DFT results

Compound  Case  Theory  R(P-Ga) in the transition-state geometry, new bond [angstrom]  R(H-Sb) in the transition-state geometry, new bond [angstrom]  Transition-state interatomic distance of the P–H bond broken in the reaction [angstrom]  Lower-bound estimate of the transition structure's imaginary frequency [cm^-1]
clean (110) surface of GaSb  reaction PH2C(CH3)3(g) → PHC(CH3)3* + H* (dissociative adsorption; PHC(CH3)3 goes to the Ga atom and H to the Sb atom) at two bonded surface atoms (bare Ga and bare Sb), 1.58 nm² cell  r2SCAN+rVV10  2.37  1.87  1.96  674